monoclinic Ga₂O₃, complex formed by a Si substitutional on Ga and a vacancy on the Ga sublattice, charge -2, at a 4-fold site of Ga, Ci but nearly C2h symmetry, atom: the defect's Si, with 6 O as neighbours; r2SCAN; single-atom spring constant k_max along the stiffest direction with all other atoms clamped: 39.2 eV/Å²; second-largest eigenvalue of the single-atom Hessian (all other atoms frozen): 21.2 eV/Å²; lowest eigenvalue of the single-atom Hessian (all other atoms frozen): 16.2 eV/Å²
Ce-substituted HfO₂ with the tetragonal P42/nmc structure and an Ce cation fraction of 12.5%, Hf₂₈Ce₄O₆₄ SQS supercell, one configuration, matched to the polar phase's (001) plane at -2% biaxial strain, own lowest-energy orientation; HSE06 on r2SCAN+rVV10 geometries (remark: not checked against measurements; the tetragonal cell is distorted, and is tetragonal only on average); calculated VBM–CBM gap (counting any defect levels): 3.9 eV
Y₂Si₂O₇ (amorphous), reaction Si-O + NH3 → Si-NH2 + H-O of one molecule with one Si-O bond, at one 1.61 Å bond of the attacked SiO4 unit, selected for low transition-state energy, the leaving O bound to 1 Si and 2 Y at 120° and 130° from the bond; r2SCAN on r2SCAN+rVV10 geometries (remark: not checked against measurements; a learned potential made the glass; other bonds change too; the search is unsure in glasses with a metal); reactant complex energy with respect to the isolated molecule and the empty glass: -0.50 eV
the aqueous oxidation of the Si-H bond of SiH(SiH3)2-H (a cluster model of silicon) by HO2⁻, no further explicit waters, etchant at 1 mol/L, multistep oxidation; ωB97M-V/C-PCM//B3LYP-D4 (remark: this method missed its lab check; the change with temperature is unreliable; probably too high, as this functional overestimates saddles with a long O-O bond; with so few waters the barrier may be far off); base-10 logarithm of the per-bond Eyring rate in s⁻¹ at 80 °C and an etchant concentration of 1 mol L⁻¹: 3.2
alpha-quartz SiO₂, B interstitial, μ_tot(q = +1) = 0 μB, μ_tot(q = 0) = 1 μB, q = 0 in a metastable atomic configuration; HSE06 + one-dimensional multiphonon theory (remark: one charge is never the lowest (negative U); from an extrapolated curve; near or past the s-wave limit, so it only shows fast capture; such values missed their lab check badly, and real capture can be far faster); direct multiphonon electron capture cross-section at 300 K, charge state +1: 1.4e-13 cm²; direct multiphonon electron capture cross-section at 150 K, charge state +1: 2.5e-13 cm²; direct multiphonon electron capture cross-section at 450 K, charge state +1: 9.3e-14 cm²; electron trapping coefficient at 300 K via direct multiphonon emission, trap charge state +1 prior to capture: 2.3e-06 cm³/s; E_a of the electron capture cross section around 300 K, defect initially in charge state +1: -0.02 eV
H loss from Ta(CH₃O)₄(NH)* to give Ta(CH₃O)₄N* and H* on the N-terminated (101̄1) facet of epsilon-TaN; rev-vdW-DF2 (remark: this method missed its lab check); transition-state energy relative to the adsorbed reactant: 0.94 eV
C in Fd3̄m, Cd on a lattice site, charge -1, spin 1/2, about C3v symmetry, nucleus: C with 3 C at 1.49 Å and 1 Cd at 1.94 Å, with the most spin; PBEsol on HSE06 geometries (remark: a mean over unlike nuclei or directions); isotropic ¹³C hyperfine coupling constant: 30.9 MHz; dipolar ¹³C hyperfine coupling constant T (A∥ = a_iso + 2T): 39.3 MHz; atomic spin population (Voronoi partitioning): 0.317 electrons
NiCl₂ adsorbed on Ni-terminated δ-Ni₂Si(100) (axes b < a < c) precovered with 5.7 Cl per nm², 1.05 nm² surface supercell; rev-vdW-DF2 (remark: this method missed its lab check on clean surfaces; an adsorbed state may be short-lived; it may split as it lands); E_ads (negative if bound): -3.30 eV; shift in adsorption energy vs. the clean surface (positive if weaker): 0.59 eV
gaseous Nb(O)HEt2, name: diethylhydridooxoniobium; binary-encounter-Bethe (BEB) theory on G0W0 levels//ωB97X-D3(BJ) (remark: not checked against measurements); electron-impact ionisation rate coefficient for Maxwellian electrons at kT = 2 eV: 6e-16 m³/s; electron-impact ionisation rate coefficient for Maxwellian electrons at kT = 3 eV: 4.6e-15 m³/s; electron-impact ionisation rate coefficient for Maxwellian electrons at kT = 5 eV: 2.8e-14 m³/s; electron-impact ionisation rate coefficient for Maxwellian electrons at kT = 10 eV: 1.4e-13 m³/s
amorphous HfO2 with 6.7 OH per nm², F atom (bonded to C) of intact adsorbed CF2, coverage 0.84 per nm²; r2SCAN ΔSCF on r2SCAN+rVV10 geometries (remark: its lab check passed, but had no case like this; one small patch, and a learned potential made the glass; partly dissociated, with a bond stretched by over 18%; at best metastable, as a reacted form is lower; a bond of the surface opens); F 1s core-level binding energy (CLBE, from the surface's pre-adsorption vacuum level, aligned to one measured peak): 690.69 eV
the reaction HCOOH* → HCO* + OH* on Mo(110) precovered with 4.5 N(CH3)2 per nm², 1.12 nm² cell; RPBE//rev-vdW-DF2 (remark: the layer rearranges into a higher form than its reference, and a lower one may exist; any barrier to entering the layer is left out); E_a,app (from the gas-phase reactant): 1.04 eV
diamond cubic Si in Fd-3m, Au on Si's site next to Sn on Si's site, charge 0, spin 1/2, about Cs symmetry, nucleus: Si with 3 Si at 2.32 to 2.36 Å and 1 Au at 2.36 Å, 4.13 Å from the atom with the most spin; PBEsol on HSE06 geometries (remark: rough, as it's sensitive to the k-mesh; the isotropic part lacks core polarization); ²⁹Si a_iso: 12.7 MHz; anisotropic part b of the silicon-29 hyperfine interaction (where A∥ = a + 2b): 1.22 MHz